Compound; Case; Method; Remark; Result
one Cl atom + free-standing SV graphene (one C vacancy); -; RPBE-D3(0) on r²SCAN+rVV10 geometries; "r2SCAN+rVV10 missed the one such barrier measured; partly strain, at r2SCAN+rVV10's lattice constant"; "energy relative to the free atom (at the transition state for passing through) 1.44 eV; energy relative to ½ Cl2 (at the transition state for passing through) 2.74 eV"
the gas-phase ligand exchange WOCl4 + AlI3 → WOCl3I + AlClI2; -; ωB97X-D3(BJ); -; "reaction entropy at 298 K and 1 bar 23.3 J/(mol K); zero-point contribution to the reaction enthalpy -0.3 kJ/mol"
pyrite-type CuS2; r²SCAN geometry; hybrid DFT (HSE06); -; product ρλ of resistivity and mean free path (constant mean free path) 12.9 ×10⁻¹⁶ Ω m²
Si-H oxidation of Si(OH)3-H by HO2⁻(aq); reactants plus 3 explicit H2O, etchant conc. 1 M, multistep oxidative route; ωB97M-V/SMD//B3LYP-D4; this method missed its lab check; "electronic energy of the reactant complex relative to the separated reactants -78.5 kJ/mol; electronic energy of the first transition state relative to the separated reactants (Si-O forms) -43.7 kJ/mol; electronic energy of the intermediate relative to the separated reactants (adduct) -66.9 kJ/mol; electronic energy of the product complex relative to the separated reactants -524.1 kJ/mol"
Ru(0001)-(2×2) with 0.25 ML of O in hcp sites; "surface Ru atom (bonded to O and 9 Ru, and to O of the adsorbate; 1.1 Å below the adsorbate-free surface's top heavy atom; one of 2 alike) beside intact adsorbed MoO2Cl2, at a coverage of 0.99/nm²"; r²SCAN ΔSCF on r²SCAN+rVV10 geometries; "its lab check passed, but had no case like this; at best metastable, as a reacted form is lower"; "core-level Ru 3d5/2 binding energy (from the Fermi level, calibrated to one measured line) 280.18 eV; core-level Ru 3d5/2 binding-energy shift (relative to the substrate's own line) 0.19 eV; initial-state part of the Ru 3d5/2 shift (relative to the substrate's own line) 0.26 eV; final-state (screening) part of the Ru 3d5/2 shift (relative to the substrate's own line) -0.07 eV"
Si2W; [1-10]-oriented step edge on the (110) face, C11b structure, unreconstructed, one layer high, from the vicinal (3 3 -2) surface with terraces 11.7 Å wide, third lowest-energy edge termination in PBEsol at midway chemical potentials, whose least coordinated atom is W with 5 neighbours, with 1 fewer Si atom per period than the crystal and its terraces would have, mean over the Si atoms with 8 neighbours within 3.13 Å; DFT (PBEsol); -; "outward displacement from the bulk site (normal to the vicinal surface) 0.03 Å; mean change in its bond lengths from the bulk 0.3 %"
monoclinic HfO2; O interstitial paired with Sn replacing Hf, charge state +1, C1 symmetry; HSE06 at r²SCAN's lattice; -; bond length O-O (at the defect) 1.351 Å
polar orthorhombic (Pca21) Hf0.5Zr0.5O2 with Gd on 6.25% of the cation sites and compensating vacancies on 1.56% of the O sites; (111) film, in-plane biaxial strain 0%, a single quasi-random Hf15Zr15Gd2O63 configuration; HSE06 on r²SCAN+rVV10 geometries; "not checked against measurements; 4f levels left out"; calculated band gap (counting any defect levels) 4.87 eV
silicon dangling bond with two Si neighbors and one O neighbor, near the interface between Si(001) and Al2O3; 0.6 Å into the Si from interface 1, the upper (001) face of Si against Al2O3, total charge +1, reaction: Si-H + H on an anion → bare Si + H2; hybrid DFT (HSE06); "one path at one site in one model; the end is hardly a minimum; this method missed its lab check"; "reverse barrier 0.02 eV; reaction energy (final less initial state) 1.20 eV"
the aqueous cleavage of the Si-Si bond of SiH2(OH)-Si(SiH3)2GeH3 (a cluster model of SiGe) by F⁻; 3 further explicit waters, etchant at 1 mol/L, associative path; ωB97M-V/C-PCM//B3LYP-D4; this method missed its lab check; "Gibbs energy barrier at 25 °C (largest rise from the reactants or any minimum reached first) 31.7 kJ/mol; log10 of the Eyring rate per bond in s⁻¹ (25 °C, 1 mol/L of etchant) 7.2"
clean Ir(111); "Ru atom (in C14H17Ru; bonded to 6 C, and to 3 Ir of the surface) of reacted Ru(EtCp)2 (split into C14H17Ru (on Ir) and H (on Ir)), at a coverage of 0.98/nm²"; PBEsol ΔSCF on r²SCAN+rVV10 geometries; "not checked against measurements; other products may be lower; less sure for a transition metal in a compound"; core-level Ru 3d5/2 binding-energy shift (relative to Ru bonded to 10 C in gaseous Ru(EtCp)2, after adding the adsorbate-free surface's work function) 0.11 eV
TiN(111), with a full layer of O in the places of the next N, and H on one O in three; reaction butanal → C4H7O* + H* (by C-H scission), 0.93 nm² cell; RPBE//r²SCAN+rVV10; "r2SCAN+rVV10 missed its lab check on barriers; a lower path may exist"; "activation barrier (from the adsorbed state) 3.55 eV; transition-state energy (relative to the separated reactants) 3.66 eV"